Simulation summary

## Na2Cr2O7 [P-3], (0001)-oriented surface
r²SCAN+rVV10 results
semilocal ionisation energy: 8.84 eV
semilocal electron affinity: 7.07 eV

## Bi2Mn(TeO6)(SeO4)2 [P-31c], (0001)-oriented surface
r²SCAN+rVV10 results
semilocal ionisation energy: 9.42 eV
semilocal electron affinity: 7.42 eV

## Ba2SrBeO4 [C2/c], (001)-oriented surface, atoms: as cut
r²SCAN+rVV10 results
semilocal ionisation energy: 2.18 eV
semilocal electron affinity: -1.10 eV

## Li5Nb4SbF30 [P3], (0001)-oriented surface
r²SCAN+rVV10 results
semilocal ionisation energy: 10.94 eV
semilocal electron affinity: 4.80 eV

## HgMoO4 [C2/c], (111)-oriented surface
r²SCAN+rVV10 results
semilocal ionisation energy: 7.57 eV
semilocal electron affinity: 5.06 eV

## Cs4TaAsS3 [P-1], (101)-oriented surface
r²SCAN+rVV10 results
remark: a learned potential puts a cut that couldn't be used 0.07 J/m² lower
semilocal ionisation energy: 3.02 eV
semilocal electron affinity: 0.80 eV

## Ga11N11HF [Pmn2_1], (010)-oriented surface
r²SCAN+D3 results
semilocal ionisation energy: 8.00 eV
semilocal electron affinity: 5.49 eV

## Hg2Cd3O4(OH)Cl [C2/m], (001)-oriented surface
r²SCAN+rVV10 results
semilocal ionisation energy: 7.95 eV
semilocal electron affinity: 6.76 eV

## In(SeO4)(OH) [P2_1/c], (100)-oriented surface
r²SCAN+rVV10 results
remark: about 0.9 eV more on a face of like energy
semilocal ionisation energy: 8.72 eV
semilocal electron affinity: 5.09 eV

## LaHfTaO6 [Pna2_1], (100)-oriented surface, against: SiC
r2SCAN results
semilocal ionisation energy: 6.74 eV
semilocal electron affinity: 2.12 eV

## Ga2Al2Ge4TeSe3 [R3m], (0001)-oriented surface, against: TiO2
r²SCAN+rVV10 results
remark: from the mean of two unlike faces
semilocal ionisation energy: 4.87 eV
semilocal electron affinity: 4.00 eV

## SmHfTaO6 [P2_12_12_1], (201)-oriented surface, against: GaAs
r2SCAN results
remark: about 0.9 eV more on a face of like energy; 4f levels left out
semilocal ionisation energy: 6.62 eV
semilocal electron affinity: 1.88 eV